Relaxed structures from a DFT study of an ordered monolayer of the phosphonic acid C11H25O3P (R-PO(OH)2 → RPO3H* + H*, R = undecyl, H* on a surface anion) on bare monoclinic HfO2(001)

They can include metastable forms, forms that only their symmetry keeps from distorting, and reference structures, such as a clean host or a free molecule. Many lattices were held, and may come from another functional. Learned potentials proposed many of the starting structures, and made any amorphous part.

A slab (22 C, 50 H, 24 Hf, 54 O and 2 P atoms), relaxed in rev-vdW-DF2 with the first 18 atoms held:
152
Lattice="-10.179 5.1842 0 -5.0895 -5.1842 0 0 0 48" pbc="T T F"
O -11.226 -1.498 1
O -6.136 -1.498 1
O -11.226 3.686 1
O -13.978 1.035 1.263
O -8.889 1.035 1.263
O -3.799 1.035 1.263
Hf -12.462 -0.235 1.895
Hf -7.373 -0.235 1.895
Hf -2.283 -0.235 1.895
Hf -4.983 -2.785 2.099
Hf -10.072 2.399 2.099
Hf -4.983 2.399 2.099
O -8.629 -1.515 2.667
O -3.539 -1.515 2.667
O -8.629 3.67 2.667
O -6.546 -3.885 2.998
O -11.635 1.299 2.998
O -6.546 1.299 2.998
O -11.315 -1.201 3.539
O -6.243 -1.231 3.573
O -11.323 3.968 3.563
O -4.219 -3.576 4
O -9.327 1.643 4.029
O -4.264 1.641 4.08
Hf -2.596 -2.381 4.443
Hf -7.676 2.808 4.439
Hf -7.708 -2.367 4.494
Hf -5.423 -4.966 4.83
Hf -10.512 0.219 4.814
Hf -5.451 0.177 4.856
O -8.867 -0.892 5.238
O -3.804 -0.988 5.251
O -8.9 4.193 5.257
O -12.07 1.314 5.725
O -7.012 -3.897 5.79
O -7.01 1.311 5.766
O -11.607 -1.343 6.061
O -1.448 -1.337 6.142
O -6.564 -1.363 6.156
O -4.639 -4.24 6.671
O -4.769 0.742 6.789
O -9.798 0.892 6.814
Hf -13.104 -0.162 7.025
Hf -3.029 -0.27 7.095
Hf -8.171 -0.308 7.176
Hf -5.871 2.345 7.384
Hf -5.857 -2.838 7.482
Hf -10.876 2.476 7.497
O -9.092 -2.061 7.564
O -4.139 -1.772 7.849
O -9.236 3.644 7.917
O -12.341 1.28 8.388
O -7.436 1.287 8.419
O -7.407 -3.985 8.512
O -11.941 -1.212 8.582
O -6.874 -1.343 8.76
O -1.842 -1.286 8.75
O -4.983 -3.61 9.313
O -5.234 1.815 9.368
O -9.259 -0.553 9.507
O -10.111 2.004 9.518
Hf -8.6 -2.429 9.669
Hf -8.295 2.863 9.7
Hf -11.081 0.282 9.84
Hf -3.531 -2.26 9.853
Hf -1.086 0.097 9.996
Hf -6.293 0.169 9.993
O -4.49 -0.574 10.214
O -9.416 4.456 10.642
H -13.887 0.009 10.924
O -12.651 1.322 10.932
O -7.116 -3.508 11.082
O -11.844 -1.41 11.068
O -7.727 1.36 11.096
O -2.148 -1.125 11.345
H -8.463 0.802 11.461
O -6.828 -1.107 11.599
O -9.518 -2.336 11.703
O -4.783 -2.72 11.835
O -10.222 0.143 11.922
H -12.452 1.574 11.855
P -6.279 -2.498 12.004
H -2.764 -0.687 11.963
P -10.628 -1.348 12.082
H -12.97 -0.379 13.272
H -6.677 2.487 13.618
H -7.868 -3.007 13.684
C -6.775 -2.853 13.697
C -11.301 -1.7 13.712
H -6.303 -3.82 13.948
H -7.713 -0.219 13.941
H -10.891 0.99 14.012
H -13.167 2.06 14.001
C -12.326 -0.63 14.135
H -10.475 -1.781 14.44
H -5.432 -1.271 14.368
C -6.37 -1.753 14.697
C -11.678 0.638 14.701
H -13.002 -1.063 14.89
C -7.447 -0.685 14.909
H -3.179 -0.618 14.912
H -11.205 3.363 14.94
C -12.675 1.769 14.952
H -8.368 -1.175 15.282
H -8.497 1.857 15.336
H -6.124 0.92 15.492
H -13.491 1.408 15.61
C -12.024 2.998 15.592
H -6.139 -2.223 15.669
H -11.166 0.384 15.65
C -2.833 -1.053 15.871
C -7.004 0.388 15.904
H -3.612 1.639 16.126
H -1.384 0.508 16.302
C -8.086 1.409 16.263
H -3.736 -1.476 16.352
H -11.542 2.693 16.542
H -8.937 0.893 16.749
H -6.713 3.021 16.681
H -9.125 3.928 16.663
H -6.648 -0.1 16.833
C -2.281 0.056 16.768
C -3.315 1.142 17.071
C -7.563 2.517 17.18
H -9.289 -1.439 17.418
H -4.234 0.663 17.46
H -4.384 -4.169 17.637
C -8.603 3.57 17.571
H -7.014 -2.5 17.703
H -1.933 -0.391 17.72
H -12.253 -0.009 17.683
C -7.934 -2.989 18.075
H -7.141 2.063 18.097
H -9.386 3.106 18.203
C -13.081 -0.413 18.298
C -8.993 -1.924 18.367
H -4.692 -1.77 18.5
C -14.077 0.712 18.585
H -12.603 2.29 18.589
H -9.905 -2.418 18.75
H -7.646 -3.489 19.021
H -7.622 -0.347 19.003
C -3.256 -3.242 19.23
H -12.618 -0.749 19.246
H -14.891 0.336 19.234
C -8.528 -0.862 19.363
C -4.243 -2.096 19.453
H -9.304 -0.098 19.531
H -3.755 -1.22 19.909
H -5.069 -2.404 20.116
H -12.976 1.652 20.193
H -8.286 -1.313 20.339
